Computed values

Task: estimate the rev-vdW-DF2 result for an ordered monolayer of the thiol C12H23F3S (R-SH → RS* + ½ H2, R = 12,12,12-trifluorododecyl) on adsorbate-free Cu(100) surface (remark: this kind of calculation missed its lab check; without the metal adatoms that real thiolates bind).
Answer: energetically most favorable coverage on a per-molecule basis (out of 3.16, 3.94 and 4.51) 3.94 molecules/nm²

Q: What does BEEF-vdW on rev-vdW-DF2 geometries give for an ordered monolayer of the sulfonic acid C8H18O3S (R-SO3H → RSO3* + H*, R = octyl, H* on a surface anion) on pristine (-111) facet of monoclinic-phase HfO₂ (remark: this kind of calculation missed its lab check)?
A: The packing density with the lower energy per molecule (2.29 vs. 4.58) is 2.29 molecules/nm².

Task: estimate the optB88-vdW on rev-vdW-DF2 geometries result for an ordered monolayer of the silanetriol C12H12O3Si (O-H* + R-Si(OH)3 → O-Si(OH)2R* + H2O, R = biphenyl-4-yl) on hydroxylated α-Al2O3(0001), with 15.3 bridging OH per nm² (remark: this kind of calculation missed its lab check; the silanes aren't cross-linked).
Answer: packing density with the lower energy per molecule (3.41 vs. 5.11) 3.41 molecules/nm²

Q: What does optB88-vdW on rev-vdW-DF2 geometries give for an ordered monolayer of the sulfonic acid C12H26O3S (R-SO3H → RSO3* + H*, R = dodecyl, H* on a surface anion) on bare Cu₂O(111) surface (remark: this kind of calculation missed its lab check; a non-stoichiometric surface may be more stable; at one density or more, not every molecule is bonded to the surface; at one density or more, protons moved, so the layer isn't quite the equation's product; at one density or more, includes a rearrangement of the surface)?
A: The packing density with the lower energy per molecule (3.23 vs. 4.84) is 3.23 molecules/nm².